| formula | space group | case | theory | remark | result |
|---|---|---|---|---|---|
| WMoIn₂As₂ | C2/m | - | DFT (PBEsol) | - | DOS within ~0.2 eV of E_F 0.712 states/eV per atom |
| GaSnTe₂ | P4/mmm | (1 1 0) facet, 15.2 Å thin film | DFT-LDA | - | DOS within ~0.2 eV of E_F 0.510 states/eV per atom |
| TaNbW₂O₈ | Cmm2 | (0 1 0) facet, 10.5 Å thin film | DFT (PBE) | - | DOS within ~0.2 eV of E_F 0.410 states/eV per atom |
| MoReS₄ | Pm | two-dimensional crystal, 2-layer stack | r2SCAN+D3(BJ) | - | DOS within ~0.2 eV of E_F 0.517 states/eV per atom |
| GaSb | - | (100) film, about 11 Å thick, with As for the outermost Sb | vdW-DF-cx | - | DOS within ~0.2 eV of E_F 0.427 states/eV per atom |
| InBi | - | (100)-cut slab, thickness ~10 Å, P replacing the outermost Bi atoms | DFT-LDA | doubtful | DOS within ~0.2 eV of E_F 0.298 states/eV per atom |
| CoAl | - | (110)-cut slab, thickness ~8 Å, Fe replacing the outermost Al atoms | DFT (PBEsol) | - | DOS within ~0.2 eV of E_F 0.885 states/eV per atom; spin polarization around the Fermi energy -41.16 %; highest spin magnetic moment among all atomic sites 2.825 Bohr magnetons |
| Cr₂CN | P3̄m1 | (0001) facet, 8.1 Å thin film | WC | - | DOS within ~0.2 eV of E_F 0.689 states/eV per atom; highest spin magnetic moment among all atomic sites 0.000 Bohr magnetons |
| FeCoNi | Imm2 | (0 1 0) facet, 5.3 Å thin film | DFT (PBEsol) | - | DOS within ~0.2 eV of E_F 1.244 states/eV per atom; spin polarization around the Fermi energy -69.77 %; highest spin magnetic moment among all atomic sites 2.824 Bohr magnetons |
| NbWSe₄ | C2/m | two-dimensional crystal, thickness 1 layer | rev-vdW-DF2 | - | DOS within ~0.2 eV of E_F 0.594 states/eV per atom |
| ScSn3 | P63/mmc | (0001) surface, 8.4 Å film | vdW-DF-cx | doubtful | DOS within ~0.2 eV of E_F 0.709 states/eV per atom |
| SnSi₂C₃ | Imm2 | - | DFT-LDA | - | DOS within ~0.2 eV of E_F 0.272 states/eV per atom |